Simulation summary

Hf3CoO (hafnium cobalt oxide) (Cmcm); PBEsol (remark: without LO-TO splitting); top zone-centre optical mode: 432 1/cm
intermetallic AgPd5AlGa (I4mm); PET-OMat-S (machine-learned potential) (remark: without LO-TO splitting); top zone-centre optical mode: 282 1/cm
ordered La2Y2Sn0.5Ge1.5C (Amm2); MACE-MPA-0 (machine-learned potential) (remark: without LO-TO splitting); top zone-centre optical mode: 513 1/cm
rutile nickel difluoride (P4_2/mnm); SevenNet-0 (machine-learned potential) (remark: without LO-TO splitting); top zone-centre optical mode: 458 1/cm